DFT results

At the AM05 level, LaIrSi₃ (I4mm) (-1.5% biaxial strain in the (110) plane) shows an electronic density of states near the Fermi level (within about 0.2 eV) of 0.322 states/eV per atom, an E(ε) − E(0) of 6.335 meV/atom and an average in-plane stress (tensile positive) of -3.804 GPa.
According to SevenNet-l3i5 (machine-learned potential), Nd2AlGaO6 (R-3) (-1.5% biaxial strain in the (0001) plane) has an atomic volume of 11.1 Å^3/atom.